Q: What does PBEsol ΔSCF on r²SCAN+rVV10 geometries give for an N atom (bonded to 2 C, and to Al and Ru of the surface) of intact adsorbed pyridine on clean (110) surface of RuAl (adsorption density 1.00 nm⁻²) (remark: its lab check passed, but had no case like this)?
A: The N 1s core-level binding energy relative to EF (calibrated against one experimental peak) is 398.57 eV.

Task: estimate the HSE06 ΔSCF on r²SCAN+rVV10 geometries result for a surface N atom (bonded to 2 H and Si, and to In of the adsorbate; 0.9 Å below the adsorbate-free surface's top heavy atom) beside intact adsorbed InMe3 on amorphous Si3N4 surface with 4.3 NH2 and 4.3 NH groups per nm² (adsorption density 0.86 nm⁻²) (remark: its lab check passed, but had no case like this; one small patch, and a learned potential made the glass; the surface is metastable, as it has a lower form; at best metastable, as a reacted form is lower).
Answer: N 1s XPS binding energy referred to the vacuum level of the surface before adsorption and calibrated to a single measured peak 402.87 eV and XPS chemical shift of N 1s from the substrate component 1.80 eV

Q: What does HSE06 ΔSCF on r²SCAN+rVV10 geometries give for an N atom (in C8H24N4Ta; bonded to 2 C and Ta; accepting an H bond from O; one of 4 alike) of the adsorbed product of the step O-H* + Ta(NMe2)5 → O-Ta(NMe2)4* + HNMe2 on silanol-terminated SiO2 (α-cristobalite, (101) face) with 4.9 single ≡Si–OH sites per nm² (adsorption density 0.61 nm⁻²) (remark: its lab check passed, but had no case like this; the product may have lower forms)?
A: The N 1s XPS binding energy referred to the vacuum level of the surface before adsorption and calibrated to a single measured peak is 403.60 eV.

Q: What does r²SCAN ΔSCF on r²SCAN+rVV10 geometries give for an N atom (bonded to 2 C and Sn; accepting an H bond from O) of intact adsorbed Sn(NMe2)4 on amorphous HfO2 with 6.7 OH groups/nm² (adsorption density 0.84 nm⁻²) (remark: its lab check passed, but had no case like this; one small patch, and a learned potential made the glass; at best metastable, as a reacted form is lower; a bond of the surface opens)?
A: The N 1s XPS binding energy referred to the vacuum level of the surface before adsorption and calibrated to a single measured peak is 403.18 eV.

Task: estimate the RPBE ΔSCF on r²SCAN+rVV10 geometries result for an N atom (bonded to H and 2 C, and to Ru of the surface) of intact adsorbed HNMe2 on Ru(0001) surface with a 1/4 ML p(2×2) oxygen adlayer in hcp hollow sites (adsorption density 0.99 nm⁻²) (remark: its lab check passed, but had no case like this).
Answer: N 1s core-level binding energy relative to EF (calibrated against one experimental peak) 399.79 eV

Task: estimate the PBEsol ΔSCF on r²SCAN+rVV10 geometries result for a surface N atom (bonded to 2 H and Al, and to Zr of the adsorbate; accepting an H bond from N, donating an H bond to Cl, donating an H bond to N; level with the adsorbate-free surface's top heavy atom; one of 3 alike) beside intact adsorbed ZrCl4 on AlN(0001), with NH2 on three in four of the top Al atoms and NH3 on the rest (coverage 1.00 per nm²) (remark: its lab check passed, but had no case like this; the slab has an unscreened polarization field; the slab's own field lowers the top's lines by roughly 0.55 eV against the substrate's).
Answer: N 1s XPS binding energy referred to the vacuum level of the surface before adsorption and calibrated to a single measured peak 401.52 eV and XPS chemical shift of N 1s from the substrate component 0.68 eV

Q: What does PBEsol ΔSCF on r²SCAN+rVV10 geometries give for an N atom (bonded to C and N, and to Mo of the surface) of intact adsorbed 1,2,4-triazole on Mo(110)-(2×1)-O (θ = 1/2, 3-fold hollow sites) (adsorption density 0.89 nm⁻²) (remark: its lab check passed, but had no case like this)?
A: The N 1s core-level binding energy relative to EF (calibrated against one experimental peak) is 400.36 eV.

Q: What does PBEsol ΔSCF on r²SCAN geometries give for an added N atom (bonded to 1 Al at 1.87 Å and 3 Mo at 2.01 to 2.11 Å; 1.3 Å outside the electrode's outer plane) at interstitial N (1.3 Å outside the electrode's outer plane) in a stack of Mo(110)/amorphous Al2O3/Mo(110) with an excess of 6.2 O atoms nm⁻² (remark: atoms' shifts narrowly missed their lab check; one small model of the interface; the stack has a lower, rebuilt form; includes a wider rearrangement of the stack; the oxide's binding energies are probably too high)?
A: The N 1s core-level binding energy referenced to EF and calibrated against one experimental peak is 396.81 eV.

Q: What does RPBE ΔSCF on r²SCAN+rVV10 geometries give for an N atom (bonded to H, C and N) of intact adsorbed benzotriazole on clean (100) surface of TiN (adsorption density 0.86 nm⁻²) (remark: its lab check passed, but had no case like this)?
A: The N 1s core-level binding energy relative to EF (calibrated against one experimental peak) is 401.13 eV and the XPS chemical shift of N 1s from the substrate component is 3.92 eV.

Q: What does r²SCAN ΔSCF on r²SCAN+rVV10 geometries give for an N atom (bonded to 2 N, and to Ni of the surface) of intact adsorbed benzotriazole on clean (110) surface of NiAl (adsorption density 1.08 nm⁻²) (remark: its lab check passed, but had no case like this)?
A: The N 1s core-level binding energy relative to EF (calibrated against one experimental peak) is 400.23 eV.

Task: estimate the r²SCAN ΔSCF on r²SCAN+rVV10 geometries result for an N atom (bonded to 2 H, and to 2 Ir of the surface) of intact adsorbed NH2 on bare Ir(111) (coverage 0.98 per nm²).
Answer: N 1s core-level binding energy relative to EF (calibrated against one experimental peak) 398.40 eV

Q: What does RPBE ΔSCF on r²SCAN+rVV10 geometries give for an N atom (bonded to H, N and C) of gaseous methylhydrazine (MeNHNH2) (molecule in vacuo)?
A: The N 1s BE (vs. E_vac, one-point calibration to experiment) is 405.67 eV and the N 1s core-level shift with respect to N bound to 3 H atoms in gaseous NH3 is 0.15 eV.